First-principles data

* a-In-Ga-Zn-O (In:Ga:Zn = 2:1:1) containing an H_i defect, q = -1, hydroxyl site: O coordinated by Ga (1.96 Å), Ga (2.20 Å), In (2.37 Å), next O 2.28 Å away from H: r²SCAN (remark: a learned potential made the glass; this method's wavenumbers just missed their lab check) O-H stretching mode frequency (harmonic) 3573 cm⁻¹, interatomic distance of the O–H bond 0.976 Å, QB(H) 0.60 e
* amorphous Ga2O3, 19 O atoms (those within 4 Å of the defect) at an O vacancy holding two H (charge 0; as two H on metals; the missing O was bonded to 3 Ga; nearest metals Ga at 1.7 Å, Ga at 1.9 Å, Ga at 2.1 Å, Ga at 2.9 Å and Ga at 3.2 Å): r²SCAN (remark: not checked against measurements; a learned potential made the glass) mean initial-state chemical shift in O 1s binding energy with respect to the same sites in the defect-free host 0.00 eV
* gas-phase electron-impact dissociative ionization e + GeH2(OH2) → GeH(OH2)⁺ + H + 2e: PBE0-D3(BJ)//ωB97X-D3(BJ) (remark: not checked against measurements) 0 K thermochemical threshold energy 9.38 eV
* cubic ScAl3 (Pm-3m), free-standing (100) slab, 3.06 nm thick,, 15 atomic layers, Al-terminated on both sides, T = 300 K, transport along [010], projected onto atomic spheres: r²SCAN relative contribution of atomic layer 7 from the top (aluminum) to the ballistic conductance 3.1 %, fraction of the ballistic conductance carried by layer 8 from the top (Al/Sc) 11.2 %
* amorphous In-Ga-Zn oxide (In:Ga:Zn = 1:3:6), Zn atom (bonded to 4 O; 3.10 Å from the defect) at an O vacancy holding two H (charge +2; as one H on metal and a hydroxyl; the missing O was bonded to 1 Ga and 3 Zn; nearest metals Ga at 1.8 Å, Zn at 2.1 Å, Zn at 2.3 Å, Zn at 2.8 Å and Zn at 3.3 Å): r²SCAN (remark: not checked against measurements; a learned potential made the glass; the structure isn't a minimum in HSE06; without the cell's charged background, about 0.2 eV higher per unit of positive charge; with the core hole its sign may differ) initial-state ΔBE(Zn 1s) vs. the Zn mean in the defect-free film 0.38 eV, Zn 1s BE shift (initial state only, same atom, defective minus pristine) 0.02 eV
* zincblende BP (F-43m), silicon-on-boron substitution, in the q = +1 charge state: r²SCAN diagonal element of the isotropic on-site force-constant matrix of Si 23.6 eV/Å²
* bare Mo(110) surface, I atom (bonded to 3 Mo of the surface) of reacted HI (split into I (on Mo) and H (on Mo)), at a coverage of 0.89/nm²: r²SCAN ΔSCF on r²SCAN+rVV10 geometries (remark: its lab check passed, but had no case like this; other products may be lower) I 3d5/2 binding energy (referenced to the Fermi level, calibrated to one measured line) 620.17 eV
* the gas-phase reaction ReH(CO)5 → ReH(CO)4 + CO: PBE0-D3(BJ) Re-C bond length to the leaving ligand in the reactant 1.989 Å, Wiberg-Mayer bond order to the leaving group (total) 0.82, relaxed bond stiffness (inverse compliance) of the bond being cleaved 274 N/m, sum of Bader atomic charges over the leaving ligand in the reactant -0.19 e, electronic dissociation energy to unrelaxed fragments 240 kJ mol⁻¹
* the reaction Al(C2H5)* → Al* + C2H5* on Al/Co-terminated CoAl(110): optB88-vdW//rev-vdW-DF2 (remark: this method puts whole depositions too far uphill) reaction energy at infinite separation of the adsorbed species 0.69 eV
* a free-standing (111) film of 5 cation layers cut from monoclinic (P21/c) ZrO2, with 1 H2O taken up on each face per 49 Å² cell: r²SCAN+rVV10 (remark: not checked against measurements) mean cation q_Bader (cation layer 1 from the surface, two-face average) 2.65 e, mean cation q_Bader (cation layer 2 from the surface, two-face average) 2.67 e, mean cation q_Bader (cation layer 3 from the surface, two-face average) 2.67 e
* P42/nmc Zr:HfO2 (75% Zr on the cation sublattice, dopants filling adjacent (100) cation planes in sequence, indexed in the polar-phase cell), σ = 0, Zr24Hf8O64 supercell: HSE06 on r²SCAN+rVV10 geometries (remark: not checked against measurements) E_HOMO − E_HOMO(polar Pca2_1 phase), anion-aligned -0.20 eV, conduction band minimum relative to that of the polar Pca21 phase (aligned at the anions) -0.01 eV
* cubic Ir (Fm-3m), S_Ir at the 1/2⟨110⟩ edge dislocation, dislocation with b = 1/2⟨110⟩ lying along ⟨112⟩ in the (111) slip plane, defect–image distance 9.4 Å along the line: GGA-PBEsol nearest-neighbor distance of S at the dislocation core 2.24 Å, Löwdin charge on S at the dislocation core 0.15 e, core-centre distance of the minimum-energy site 2.1 Å, ΔV/V (Voronoi) of its most favorable site in the clean core 5.8 %